tetragonal Fe4MoV15 (space group P4/mmm, tetragonal) by r²SCAN → field gradient Vzz (Mo) 5.65 ×10²¹ V/m², field gradient's asymmetry (Mo) 0.00, quadrupole coupling size (Mo) 3.01 MHz, highest NQR line (Mo) 0.902 MHz
TlRhBr6 (space group C2/m) by r2SCAN+rVV10 → field gradient Vzz (Tl) -10.1 ×10²¹ V/m², field gradient's asymmetry (Tl) 0.34, field gradient Vzz (Rh) 5.08 ×10²¹ V/m², field gradient's asymmetry (Rh) 0.23
monoclinic PbBaTl2Cl6 (space group P21/c, monoclinic) by r2SCAN+rVV10 → field gradient Vzz (Pb) 3.17 ×10²¹ V/m², field gradient's asymmetry (Pb) 0.83
orthorhombic PdMg3 (space group Cmcm, orthorhombic) by r²SCAN → field gradient Vzz (Pd) -4.56 ×10²¹ V/m², field gradient's asymmetry (Pd) 0.06, quadrupole coupling size (Pd) 72.8 MHz, highest NQR line (Pd) 21.8 MHz
tetragonal BiSc2 (space group P4/nmm, tetragonal) by r²SCAN → field gradient Vzz (Bi) 1.14 ×10²¹ V/m², field gradient's asymmetry (Bi) 0.00, quadrupole coupling size (Bi) 11.6 MHz, highest NQR line (Bi) 1.93 MHz
triclinic BiSn3In3 (space group P-1, triclinic) by r²SCAN → field gradient Vzz (Bi) -19.0 ×10²¹ V/m², field gradient's asymmetry (Bi) 0.66, quadrupole coupling size (Bi) 194 MHz, highest NQR line (Bi) 31.2 MHz
orthorhombic AgNa2CsCl4 (space group Cmcm, orthorhombic) by r2SCAN+rVV10 → field gradient Vzz (Cs) 2.17 ×10²¹ V/m², field gradient's asymmetry (Cs) 0.17, quadrupole coupling size (Cs) 0.180 MHz, highest NQR line (Cs) 0.038 MHz, field gradient Vzz (Na) 0.46 ×10²¹ V/m², field gradient's asymmetry (Na) 0.22
monoclinic MnCuBr5 (space group C2/c, monoclinic) by r2SCAN+U+rVV10 → field gradient Vzz (Cu) -10.2 ×10²¹ V/m², field gradient's asymmetry (Cu) 0.00, quadrupole coupling size (Cu) 54.4 MHz, highest NQR line (Cu) 27.2 MHz, field gradient Vzz (Mn) 1.42 ×10²¹ V/m², field gradient's asymmetry (Mn) 0.85
tetragonal In5PtSr (space group P4/mmm, tetragonal) by r²SCAN → field gradient Vzz (Sr) 1.27 ×10²¹ V/m², field gradient's asymmetry (Sr) 0.00, quadrupole coupling size (Sr) 9.38 MHz, highest NQR line (Sr) 1.56 MHz
AgSb4 (space group P21/c) by r2SCAN+rVV10 → field gradient Vzz (Ag) 4.17 ×10²¹ V/m², field gradient's asymmetry (Ag) 0.59
LaSnSe (space group P4/nmm) by r2SCAN+rVV10 → field gradient Vzz (La) 1.69 ×10²¹ V/m², field gradient's asymmetry (La) 0.00, quadrupole coupling size (La) 8.40 MHz, highest NQR line (La) 1.80 MHz, field gradient Vzz (Sn) -21.4 ×10²¹ V/m², field gradient's asymmetry (Sn) 0.00
Zn3Fe8GaO16 (space group Pm) by r2SCAN+U → field gradient Vzz (Ga) 1.64 ×10²¹ V/m², field gradient's asymmetry (Ga) 0.60, quadrupole coupling size (Ga) 6.78 MHz, highest NQR line (Ga) 3.59 MHz
SrTcO3 (space group Pm-3m) by r²SCAN → field gradient Vzz (Sr) 0.00 ×10²¹ V/m², field gradient Vzz (Tc) 0.00 ×10²¹ V/m², field gradient Vzz (O) 7.37 ×10²¹ V/m², field gradient's asymmetry (O) 0.00, quadrupole coupling size (O) 4.56 MHz, highest NQR line (O) 1.37 MHz
trigonal PbKAsCl6 (space group P312, trigonal) by r2SCAN+rVV10 → field gradient Vzz (As) 0.36 ×10²¹ V/m², field gradient's asymmetry (As) 0.00, quadrupole coupling size (As) 2.71 MHz, highest NQR line (As) 1.35 MHz, field gradient Vzz (Cl) 11.8 ×10²¹ V/m², field gradient's asymmetry (Cl) 0.65
hexagonal PaHBr2 (space group P63/mmc, hexagonal) by r2SCAN+rVV10 → field gradient Vzz (H) -0.47 ×10²¹ V/m², field gradient's asymmetry (H) 0.00, quadrupole coupling size (H) 0.033 MHz, highest NQR line (H) 0.025 MHz, field gradient Vzz (Br) 1.61 ×10²¹ V/m², field gradient's asymmetry (Br) 0.00
trigonal RuMnCaO6 (space group P312, trigonal) by r2SCAN+U → field gradient Vzz (Ca) -1.23 ×10²¹ V/m², field gradient's asymmetry (Ca) 0.00, quadrupole coupling size (Ca) 1.22 MHz, highest NQR line (Ca) 0.261 MHz, field gradient Vzz (Mn) 0.63 ×10²¹ V/m², field gradient's asymmetry (Mn) 0.00
trigonal ordered Hg0.5Cd0.5Te (space group P3m1, trigonal) by r2SCAN+rVV10 → field gradient Vzz (Cd) 0.55 ×10²¹ V/m², field gradient's asymmetry (Cd) 0.00
triclinic BaGaB4O8(OH)·H2O (space group P-1, triclinic) by r²SCAN → field gradient Vzz (Ba) 6.24 ×10²¹ V/m², field gradient's asymmetry (Ba) 0.51, quadrupole coupling size (Ba) 35.6 MHz, highest NQR line (Ba) 18.6 MHz, field gradient Vzz (Ga) -2.21 ×10²¹ V/m², field gradient's asymmetry (Ga) 0.40
MoCo4Ni15 (space group P4/mmm) by r²SCAN → field gradient Vzz (Mo) 1.49 ×10²¹ V/m², field gradient's asymmetry (Mo) 0.00, quadrupole coupling size (Mo) 0.793 MHz, highest NQR line (Mo) 0.238 MHz
triclinic C12H16NiO2S8 (space group P-1, triclinic) by r2SCAN+rVV10 → field gradient Vzz (Ni) 8.41 ×10²¹ V/m², field gradient's asymmetry (Ni) 0.32, quadrupole coupling size (Ni) 32.9 MHz, highest NQR line (Ni) 16.7 MHz, field gradient Vzz (O) 18.6 ×10²¹ V/m², field gradient's asymmetry (O) 0.95
olivine-type lithium manganese arsenate by r2SCAN+U → field gradient Vzz (Li) 0.07 ×10²¹ V/m², field gradient's asymmetry (Li) 0.80, quadrupole coupling size (Li) 0.067 MHz, highest NQR line (Li) 0.037 MHz, field gradient Vzz (Mn) 3.16 ×10²¹ V/m², field gradient's asymmetry (Mn) 0.29
tetragonal GaPt4Ca2Ge3 (space group P-4m2, tetragonal) by r²SCAN → field gradient Vzz (Ca) 1.13 ×10²¹ V/m², field gradient's asymmetry (Ca) 0.30, quadrupole coupling size (Ca) 1.11 MHz, highest NQR line (Ca) 0.236 MHz, field gradient Vzz (Ga) -4.09 ×10²¹ V/m², field gradient's asymmetry (Ga) 0.00
triclinic C10H22Br2N4O2 (space group P-1, triclinic) by r2SCAN+rVV10 → field gradient Vzz (O) -14.2 ×10²¹ V/m², field gradient's asymmetry (O) 0.42, quadrupole coupling size (O) 8.80 MHz, highest NQR line (O) 2.56 MHz, field gradient Vzz (Br) 6.07 ×10²¹ V/m², field gradient's asymmetry (Br) 0.61
tetragonal In2PdMg5 (space group I4/mmm, tetragonal) by r²SCAN → field gradient Vzz (Pd) -2.68 ×10²¹ V/m², field gradient's asymmetry (Pd) 0.00, quadrupole coupling size (Pd) 42.8 MHz, highest NQR line (Pd) 12.8 MHz, field gradient Vzz (In) -1.43 ×10²¹ V/m², field gradient's asymmetry (In) 0.00